First-principles data

PtZn (space group C2/m); DFT (LDA); density of states within about 0.4 eV of the Fermi level 0.224 states/eV per atom; Drude plasma energy (mean over directions) 7.360 eV; resistivity times mean free path, ρλ (mean over directions) 10.83 10⁻¹⁶ Ω m²
TiIrO4 (space group Cmmm), substitutional Al impurity at the Ir site, site fraction 1/4; DFT-PBEsol; density of states within about 0.4 eV of the Fermi level 0.353 states/eV per atom
4H(b)-TaSe2; DFT-r2SCAN; density of states within about 0.4 eV of the Fermi level 0.514 states/eV per atom
hcp Cd, (10-10) face, thickness t = 5.1 Å; RPBE+D3; density of states within about 0.4 eV of the Fermi level 0.390 states/eV per atom